{"compound": "H interstitial in amorphous In2O3", "system": "mean over samples", "method": "DD-PBE0 + transition-state theory with r2SCAN prefactors", "remark": "a learned potential made the glass; the activation energy is too high, to judge by measurements", "diffusion activation energy of the defect (charge state +1, 100–400 °C) [eV]": 1.25}
{"compound": "low-density a-InGaZnO4 containing one V_O, ρ = 5.24 g cm⁻³", "system": "168-atom supercell, sample 6", "method": "HISS + transition-state theory with r2SCAN prefactors", "remark": "a learned potential made the glass; not checked against measurements; corrected for the glass's own relaxation", "diffusion activation energy of the defect (charge state +2, 100–400 °C) [eV]": 2.08, "log₁₀(D₀ / cm² s⁻¹) for charge state +2, 100–400 °C": 0.8}
{"compound": "V_O in amorphous Ga-Zn-O (Ga:Zn = 1:5 at. ratio)", "system": "150-atom supercell, sample 5", "method": "HSE06 + transition-state theory with r2SCAN prefactors", "remark": "a learned potential made the glass; not checked against measurements", "diffusion activation energy of the defect (charge state +2, 100–400 °C) [eV]": 1.48, "log₁₀(D₀ / cm² s⁻¹) for charge state +2, 100–400 °C": -1.4}
{"compound": "V_O defect in amorphous Ga2O3", "system": "180-atom supercell, sample 7", "method": "r2SCAN + transition-state theory", "remark": "a learned potential made the glass; not checked against measurements; corrected for the glass's own relaxation", "diffusion activation energy of the defect (charge state +2, 100–400 °C) [eV]": 1.50, "log₁₀(D₀ / cm² s⁻¹) for charge state +2, 100–400 °C": -1.1}
{"compound": "interstitial hydrogen in amorphous indium gallium zinc oxide (In:Ga:Zn = 1:3:6)", "system": "154-atom supercell, sample 6", "method": "HISS + transition-state theory with r2SCAN prefactors", "remark": "a learned potential made the glass; the activation energy is too high, to judge by measurements", "diffusion activation energy of the defect (charge state +1, 100–400 °C) [eV]": 1.07, "log₁₀(D₀ / cm² s⁻¹) for charge state +1, 100–400 °C": -0.9}
{"compound": "V_O in amorphous In-Zn-O (In:Zn = 1:3 at. ratio)", "system": "153-atom supercell, sample 2", "method": "DD-PBE0 + transition-state theory with r2SCAN prefactors", "remark": "a learned potential made the glass; not checked against measurements", "diffusion activation energy of the defect (charge state +2, 100–400 °C) [eV]": 1.49, "log₁₀(D₀ / cm² s⁻¹) for charge state +2, 100–400 °C": -0.5}
{"compound": "V_O in amorphous In-Ga-O (In:Ga = 1:5 at. ratio)", "system": "mean over samples", "method": "HSE06 (relaxed in HSE06) + transition-state theory with r2SCAN prefactors", "remark": "a learned potential made the glass; not checked against measurements", "diffusion activation energy of the defect (charge state +2, 100–400 °C) [eV]": 1.54}
{"compound": "V_O in amorphous In-Ga-Zn-O (In:Ga:Zn = 1:4:1 at. ratio)", "system": "mean over samples", "method": "DD-PBE0 + transition-state theory with r2SCAN prefactors", "remark": "a learned potential made the glass; not checked against measurements", "diffusion activation energy of the defect (charge state +2, 100–400 °C) [eV]": 1.55}
{"compound": "interstitial hydrogen in amorphous indium gallium zinc oxide (In:Ga:Zn = 3:2:1)", "system": "174-atom supercell, sample 2", "method": "HISS + transition-state theory with r2SCAN prefactors", "remark": "a learned potential made the glass; the activation energy is too high, to judge by measurements", "diffusion activation energy of the defect (charge state +1, 100–400 °C) [eV]": 1.05, "log₁₀(D₀ / cm² s⁻¹) for charge state +1, 100–400 °C": -1.6}
{"compound": "V_O in amorphous In-Ga-Zn-O (In:Ga:Zn = 4:2:3 at. ratio)", "system": "168-atom supercell, sample 3", "method": "HSE06 (relaxed in HSE06) + transition-state theory with r2SCAN prefactors", "remark": "a learned potential made the glass; not checked against measurements; corrected for the glass's own relaxation", "diffusion activation energy of the defect (charge state +2, 100–400 °C) [eV]": 1.70, "log₁₀(D₀ / cm² s⁻¹) for charge state +2, 100–400 °C": 0.1}
{"compound": "an O vacancy in amorphous In-Ga-Zn oxide (In:Ga:Zn = 2:1:2)", "system": "161-atom sample no. 6", "method": "HSE06 (relaxed in HSE06) + transition-state theory with r2SCAN prefactors", "remark": "a learned potential made the glass; not checked against measurements; the highest saddle's energy is only estimated; corrected for the glass's own relaxation", "diffusion activation energy of the defect (charge state +2, 100–400 °C) [eV]": 1.64, "log₁₀(D₀ / cm² s⁻¹) for charge state +2, 100–400 °C": -1.7}
{"compound": "V_O in amorphous In-Ga-Zn-O (In:Ga:Zn = 2:3:1 at. ratio)", "system": "174-atom supercell, sample 1", "method": "HSE06 + transition-state theory with r2SCAN prefactors", "remark": "a learned potential made the glass; not checked against measurements", "diffusion activation energy of the defect (charge state +2, 100–400 °C) [eV]": 1.69, "log₁₀(D₀ / cm² s⁻¹) for charge state +2, 100–400 °C": -0.9}
{"compound": "interstitial H in non-crystalline In-Ga oxide of metal ratio In:Ga = 3:1", "system": "180-atom supercell, sample 8", "method": "r2SCAN + transition-state theory", "remark": "a learned potential made the glass; the activation energy is too high, to judge by measurements", "diffusion activation energy of the defect (charge state +1, 100–400 °C) [eV]": 1.45, "log₁₀(D₀ / cm² s⁻¹) for charge state +1, 100–400 °C": -1.8}
{"compound": "interstitial H in non-crystalline Ga-Zn oxide of metal ratio Ga:Zn = 2:1", "system": "168-atom supercell, sample 4", "method": "HSE06 (relaxed in HSE06) + transition-state theory with r2SCAN prefactors", "remark": "a learned potential made the glass; the activation energy is too high, to judge by measurements", "diffusion activation energy of the defect (charge state +1, 100–400 °C) [eV]": 1.41, "log₁₀(D₀ / cm² s⁻¹) for charge state +1, 100–400 °C": -0.5}
{"compound": "interstitial H in amorphous In-Zn oxide (In:Zn = 5:1)", "system": "mean over samples", "method": "r2SCAN + transition-state theory", "remark": "a learned potential made the glass; the activation energy is too high, to judge by measurements", "diffusion activation energy of the defect (charge state +1, 100–400 °C) [eV]": 1.15}
{"compound": "interstitial hydrogen in amorphous indium gallium zinc oxide (In:Ga:Zn = 3:1:1)", "system": "168-atom supercell, sample 1", "method": "r2SCAN + transition-state theory", "remark": "a learned potential made the glass; the activation energy is too high, to judge by measurements", "diffusion activation energy of the defect (charge state +1, 100–400 °C) [eV]": 1.25, "log₁₀(D₀ / cm² s⁻¹) for charge state +1, 100–400 °C": -1.3}
{"compound": "interstitial hydrogen in amorphous indium gallium zinc oxide (In:Ga:Zn = 1:3:2)", "system": "168-atom supercell, sample 3", "method": "HISS + transition-state theory with r2SCAN prefactors", "remark": "a learned potential made the glass; the activation energy is too high, to judge by measurements; the highest saddle's energy is only estimated", "diffusion activation energy of the defect (charge state +1, 100–400 °C) [eV]": 1.80, "log₁₀(D₀ / cm² s⁻¹) for charge state +1, 100–400 °C": -1.3}
{"compound": "interstitial hydrogen in amorphous indium gallium zinc oxide (In:Ga:Zn = 1:2:1)", "system": "171-atom supercell, sample 4", "method": "DD-PBE0 + transition-state theory with r2SCAN prefactors", "remark": "a learned potential made the glass; the activation energy is too high, to judge by measurements", "diffusion activation energy of the defect (charge state +1, 100–400 °C) [eV]": 1.37, "log₁₀(D₀ / cm² s⁻¹) for charge state +1, 100–400 °C": -1.6}
{"compound": "interstitial H in non-crystalline In-Ga oxide of metal ratio In:Ga = 1:1", "system": "180-atom supercell, sample 4", "method": "DD-PBE0 + transition-state theory with r2SCAN prefactors", "remark": "a learned potential made the glass; the activation energy is too high, to judge by measurements", "diffusion activation energy of the defect (charge state +1, 100–400 °C) [eV]": 1.33, "log₁₀(D₀ / cm² s⁻¹) for charge state +1, 100–400 °C": -1.0}
{"compound": "an O vacancy in amorphous In-Ga-Zn oxide (In:Ga:Zn = 4:1:1)", "system": "174-atom sample no. 7", "method": "DD-PBE0 + transition-state theory with r2SCAN prefactors", "remark": "a learned potential made the glass; not checked against measurements", "diffusion activation energy of the defect (charge state +2, 100–400 °C) [eV]": 1.41, "log₁₀(D₀ / cm² s⁻¹) for charge state +2, 100–400 °C": -2.2}
{"compound": "V_O in amorphous Ga-Zn-O (Ga:Zn = 1:1 at. ratio)", "system": "mean over samples", "method": "HSE06 (relaxed in HSE06) + transition-state theory with r2SCAN prefactors", "remark": "a learned potential made the glass; not checked against measurements", "diffusion activation energy of the defect (charge state +2, 100–400 °C) [eV]": 1.78}
{"compound": "V_O in amorphous In-Ga-Zn-O (In:Ga:Zn = 1:1:4 at. ratio)", "system": "156-atom supercell, sample 4", "method": "HISS + transition-state theory with r2SCAN prefactors", "remark": "a learned potential made the glass; not checked against measurements", "diffusion activation energy of the defect (charge state +2, 100–400 °C) [eV]": 1.82, "log₁₀(D₀ / cm² s⁻¹) for charge state +2, 100–400 °C": -0.4}
{"compound": "interstitial H in non-crystalline In-Zn oxide of metal ratio In:Zn = 2:1", "system": "168-atom supercell, sample 7", "method": "HISS + transition-state theory with r2SCAN prefactors", "remark": "a learned potential made the glass; the activation energy is too high, to judge by measurements; the highest saddle's energy is only estimated", "diffusion activation energy of the defect (charge state +1, 100–400 °C) [eV]": 1.34, "log₁₀(D₀ / cm² s⁻¹) for charge state +1, 100–400 °C": -1.0}
{"compound": "interstitial hydrogen in amorphous indium gallium zinc oxide (In:Ga:Zn = 5:1:6)", "system": "162-atom supercell, sample 2", "method": "DD-PBE0 + transition-state theory with r2SCAN prefactors", "remark": "a learned potential made the glass; the activation energy is too high, to judge by measurements", "diffusion activation energy of the defect (charge state +1, 100–400 °C) [eV]": 0.87, "log₁₀(D₀ / cm² s⁻¹) for charge state +1, 100–400 °C": -2.4}